Computed values

1. Cu2ZnSiTe4 (Pmn21): r2SCAN+rVV10 atomic volume 26.2 Å³ per atom
2. Pd2ZnAl (331) (Fm-3m): r²SCAN work function 4.61 eV